{"formula": "NH₂OH binding to [Cu(NH₂OH)₂(H₂O)₄]²⁺ in water (giving [Cu(NH₂OH)₃(H₂O)₃]²⁺ + H₂O)", "case": "ligand, in any protonation state: hydroxylamine", "xc": "ωB97M-V/SMD//B3LYP-D4 with no outer waters", "remark": "this method missed its lab check; the method's mean absolute error on like measurements is 9.3 log units", "log10 of the stability constant at 25 °C": 2.5, "standard reaction Gibbs energy at 25 °C [kJ mol⁻¹]": -14.3}
{"formula": "aqueous equilibrium [Fe(H₂O)₆]²⁺ + C₁₀H₁₂N₂O₈⁴⁻ ⇌ [Fe(C₁₀H₁₂N₂O₈)]²⁻ + 6 H₂O", "case": "ligand, in any protonation state: ethylenediaminetetraacetate", "xc": "ωB97M-V/SMD//B3LYP-D4 with no outer waters", "remark": "this method missed its lab check; the method's mean absolute error on like measurements is 9.3 log units", "log10 of the stability constant at 25 °C": 43.8, "standard reaction Gibbs energy at 25 °C [kJ mol⁻¹]": -250.1}
{"formula": "the aqueous equilibrium [Cu(H2O)6]²⁺ + C10H8N2 ⇌ [Cu(C10H8N2)(H2O)4]²⁺ + 2 H2O", "case": "ligand, in any protonation state: 2,2′-bipyridine", "xc": "PBE0-D3(BJ)/SMD//B3LYP-D4 with no outer waters", "remark": "the same calculation in ωB97M-V/SMD missed its lab check; the method's mean absolute error on like measurements is 10.0 log units", "log10 of the stability constant at 25 °C": 17.6}
{"formula": "aqueous equilibrium [Ga(C6H4O2)2(H2O)]⁻ + C6H4O2²⁻ ⇌ [Ga(C6H4O2)3]³⁻ + H2O", "case": "ligand, in any protonation state: catecholate", "xc": "PBE0-D3(BJ)/SMD//B3LYP-D4 with 12 explicit outer waters", "remark": "the same calculation in ωB97M-V/SMD missed its lab check; the method's mean absolute error on like measurements is 3.3 log units", "log10 of the stability constant at 25 °C": 9.7}
{"formula": "the aqueous equilibrium [Ge(H2O)4]²⁺ + C2H4NO2⁻ ⇌ [Ge(C2H5NO2)(OH)(H2O)]⁺ + 2 H2O", "case": "ligand, in any protonation state: glycinate", "xc": "PBE0-D3(BJ)/SMD//B3LYP-D4 with 12 explicit outer waters", "remark": "the same calculation in ωB97M-V/SMD missed its lab check; the method's mean absolute error on like measurements is 3.3 log units", "log10 of the stability constant at 25 °C": 12.7}
{"formula": "complex formation equilibrium [Sc(H₂O)₇]³⁺ + C₆H₄O₂²⁻ ⇄ [Sc(C₆H₄O₂)(H₂O)₄]⁺ + 3 H₂O in aqueous medium", "case": "ligand, in any protonation state: catecholate", "xc": "ωB97M-V/C-PCM//B3LYP-D4 with no outer waters", "remark": "the same calculation in ωB97M-V/SMD missed its lab check", "log10 of the stability constant at 25 °C": 54.7}
{"formula": "conversion of aqueous [Co(H₂O)₆]²⁺ to [Co(C₉H₆NO)(H₂O)₄]⁺ with uptake of one C₉H₆NO⁻ and loss of 2 H₂O", "case": "ligand, in any protonation state: 8-hydroxyquinolinate", "xc": "r2SCAN-D4/SMD//B3LYP-D4 with 12 explicit outer waters", "remark": "the same calculation in ωB97M-V/SMD missed its lab check; the method's mean absolute error on like measurements is 2.9 log units", "log10 of the stability constant at 25 °C": 13.0}
{"formula": "aqueous complex formation ([Sn(C₂H₃N₃)(H₂O)₃]^2+ + C₂H₃N₃ = [Sn(C₂H₃N₃)₂(H₂O)₃]^2+)", "case": "ligand, in any protonation state: 1,2,4-triazole", "xc": "PBE0-D3(BJ)/SMD//B3LYP-D4 with no outer waters", "remark": "the same calculation in ωB97M-V/SMD missed its lab check; the method's mean absolute error on like measurements is 10.0 log units", "log10 of the stability constant at 25 °C": -0.2}